compound & space group & theory & lowest ω$_{opt}$(Γ) (< 0 if imaginary) [cm^-1] \\
\hline
Ba2ScAuO6 & Fm-3m & DFT-HSE06 & 118.8 \\